* bare (100) face of TiN, reaction [C4H10O3P]* + Ru(tmm)(CO)3 → [C4H10O3P]Ru(tmm)(CO)2* + CO (Ru(tmm)(CO)3 = tricarbonyl(trimethylenemethane)ruthenium) at a full inhibitor layer of butylphosphonic acid (bound by BuPO3H2 → PC4H10O3* + ½ H2; 5.6 per nm²), less one molecule per cell,, 10 Pa gas pressure, 1.78 nm² cell: transition-state theory on rev-vdW-DF2//r2SCAN+rVV10 (remark: not checked against measurements; from a constrained structure, not a true saddle; with estimated vibrations) log10(k/s⁻¹) from the adsorbed state at 250 °C -29.4
* Si–O bond cleavage in Si(OSiH₃)₂(OH)-OSiH₃ (SiO₂ cluster model) by HF with acetic acid in aqueous solution, reactants plus 3 explicit H2O, preformed etchant complex conc. 1 M, associative mechanism: PBE0-D3(BJ)/SMD//B3LYP-D4 (remark: this method missed its lab check; the change with temperature is unreliable) log10 of the per-bond transition state theory rate in s⁻¹ at 80 °C with 1 M preformed etchant complex 3.0
* extra Mg atom in low-density amorphous SiO₂, defect charge 0, energetically preferred site of each cell, arithmetic mean over cells: r²SCAN (remark: not checked against measurements; the glass is a bond-switching model) formation energy with μ_Mg = E(bulk Mg) 0.31 eV, solution energy relative to an isolated Mg atom -1.40 eV
* C at the Σ5 (001) twist grain boundary in fcc Rh, most stable site, one solute atom per 0.72 nm²: r²SCAN r_min(C–Rh) measured from the solute 1.98 angstrom, Bader charge on the C solute atom -0.57 e, Voronoi polyhedral volume of the C solute atom 9.0 Å3
* gaseous cyclo[C(CCH2)CHCHCHCH], N₂ bath gas at 100 Pa, reactant at 10 Pa: unimolecular rate theory on r2SCAN-D4//PBE0-D3(BJ) (remark: the same calculation in ωB97M-V missed its lab check on main-group rates; faster routes may be missing) log₁₀ k_uni,tot (s⁻¹), upper bound for one-step decomposition at T = 100 °C -30.1, log₁₀ k_uni,tot (s⁻¹), upper bound for one-step decomposition at T = 200 °C -20.1, log₁₀ k_uni,tot (s⁻¹), upper bound for one-step decomposition at T = 300 °C -13.6, log₁₀ k_uni,tot (s⁻¹), upper bound for one-step decomposition at T = 400 °C -9.0, temperature for an upper-limit total one-step unimolecular decomposition rate of 0.01 s⁻¹ 640 °C
* reaction Mo(NH3)* → Mo* + NH3* on Mo/N-terminated β-Mo2N(001): RPBE//rev-vdW-DF2 activation barrier relative to the adsorbed reactant 0.92 eV
* Pt [Fm3̄m], silver substitutional: RPBE (remark: the same calculation in PBEsol missed its lab check) principal value of the isotropic elastic dipole tensor, P (positive = expansive) 2.3 eV
* β-Ga2O3 [C2/m], Fe on Ga's site, octahedral Ga site, neutral, 5 unpaired electrons: HSE06 iron–oxygen separation for the 5th to 6th closest neighbouring oxygen atoms 2.12 angstrom, k_stretch(Fe–O) for the 5th–6th nearest O 1.0 eV/Å²
* famatinite (Cu₃SbS₄), r2SCAN lattice parameters and atomic positions: PBEsol + Boltzmann transport with a constant mean free path (remark: not checked against measurements; it has a gap, or nearly one, in some functional, so may be no metal) transverse orbital magnetoresistance Δρ/ρ at Bλ = 100 T nm (averaged over three axes) 2.5 %, transverse orbital magnetoresistance Δρ/ρ at Bλ = 1000 T nm (averaged over three axes) 88 %, ordinary (orbital) longitudinal magnetoresistance averaged over three axes at a field–mean-free-path product of 100 T nm 2.0 %, ordinary (orbital) longitudinal magnetoresistance averaged over three axes at a field–mean-free-path product of 1000 T nm 27 %
* amorphous 3:2:1 indium-gallium-zinc oxide, O vacancy (charge +1; the missing O was bonded to 3 In and 1 Ga; nearest metals In at 1.6 Å, Ga at 2.0 Å, In at 2.5 Å, In at 2.7 Å and Zn at 3.3 Å): r²SCAN (remark: not checked against measurements; a learned potential made the glass; it may ionize in a larger cell; this form is never the stable one in HSE06) rms width of the whole ESR spectrum from In, Ga and H hyperfine coupling 298.1 mT, rms width of the whole ESR spectrum from In, Ga and H hyperfine coupling with the dominant nucleus omitted 88.9 mT, spin participation ratio (as a fraction of a cell of about 170 atoms) 0.167
* zinc-blende AlP [F4̄3m], silicon at an interstitial site: HSE06 (remark: a lower state may be missing; the guest may have taken a host atom's site; this method missed its lab check) highest stable charge state 4 e
* monoclinic ZrO₂ [P2₁/c], arsenic incorporated on the oxygen sublattice, charge 0, spin 1/2, on the O site with 3 Zr at a mean 2.09 Å, about C1 symmetry, nucleus: O with 4 Zr at 2.18 to 2.27 Å, 2.81 Å from the atom with the most spin: DD-PBE0 on HSE06 geometries (remark: this charge is never the stable one) ¹⁷O isotropic hyperfine coupling constant -39.7 MHz, ¹⁷O anisotropic hfi parameter (A∥ − a)/2 -9.97 MHz, ¹⁷O quadrupolar coupling constant CQ -0.56 MHz, net spin within the atom's Voronoi cell 0.077 electrons